Simulation summary

At the HSE level, the indium tantalum fluoride InTaF6 (P1, triclinic) shows an ion-clamped dielectric constant of 2.58, an optical refractive index of 1.61, a double refraction of 0.026, an optical reflectivity at photon energies below Eg of 0.054 and a clamped-ion polarisability of 10.7 Å³ per formula unit.
At the r2SCAN and r2SCAN+rVV10 level, the strontium calcium arsenide Sr2CaAs2 (Ibam, orthorhombic) shows an ion-clamped dielectric constant of 6.98, an ionic part of the relative permittivity of 12.5, an optical refractive index of 2.64, a double refraction of 0.139, an optical reflectivity at photon energies below Eg of 0.203 and a clamped-ion polarisability of 25.3 Å³ per formula unit.